* NbPdSi (100) (#62), Nb termination above Pd: DFT-r2SCAN work function 3.46 eV
* Al3GaP4 (#215), P vacancy: r2SCAN with HSE06 band edges (remark: further charges may be stable) emission bandwidth at room temperature for hole capture by a center of charge 0 0.42 eV
* α-quartz O2Si, He hopping between interstitial positions, charge state 0: RPA+ on HSE06's orbitals (remark: this method missed its lab check) energy barrier to migration along [0 0 1] 0.27 eV
* DyCuSb2 (P4/nmm), (100) surface, ending in DyCuSb2 over DyCuSb2: DFT-r2SCAN direction-averaged surface stress (tensile positive) 1.0 N/m
* BiMnO3 (C2/c): DFT-r2SCAN total spin magnetization with SOC 3.99 μB per formula unit
* FeTa4W3 (011) (#47), TaFe termination above TaW and, on the other side, TaW termination above TaW and TaW: DFT-r2SCAN avg. surface energy γs 3.32 J m⁻², half the trace of the mean surface stress tensor (tensile positive) 2.4 N/m
* In2Se4Sr (010) (#70), half a plane of Sr termination above Se: r2SCAN+rVV10 avg. surface energy γs 0.52 J m⁻², half the trace of the mean surface stress tensor (tensile positive) -0.3 N/m
* Ba2O8Si3 (#14), O vacancy, site 4e at 0.23 0.23 0.48: r2SCAN with HSE06 band edges (remark: further charges may be stable) unpaired electron number in the q = +2 state 0.00, unpaired electron number in the q = +1 state 1, unpaired electron number in the q = 0 state 0.00